DFT results

Hf2O8SiSn in Cmm2 by PBEsol (remark: without LO-TO splitting) → ω_max(Γ) 806 1/cm
MgSe2 in R-3m, +3.6% biaxial strain in the (0001) plane, other dimensions held by HSE06 (remark: without LO-TO splitting) → ω_max(Γ) 285 1/cm
Mn4RuTa in F-43m by BEEF-vdW (remark: without LO-TO splitting) → ω_max(Γ) 307 1/cm
BaSrSeSO8 in P3m1, +0.5% biaxial strain in the (10-10) plane by r²SCAN (remark: without LO-TO splitting) → ω_max(Γ) 1159 1/cm
BeCd4SSe4 in R3m by PBEsol (remark: without LO-TO splitting) → ω_max(Γ) 522 1/cm
Ca2LiOSb in P4/mmm by PBEsol+D3 (remark: without LO-TO splitting) → ω_max(Γ) 334 1/cm
C4GeSi3Sn2 in R3m by PBEsol (remark: without LO-TO splitting) → ω_max(Γ) 796 1/cm
LaNRu2Si2 in I4/mmm, -1.5% uniaxial strain along [110] by HSE06 (remark: without LO-TO splitting) → ω_max(Γ) 976 1/cm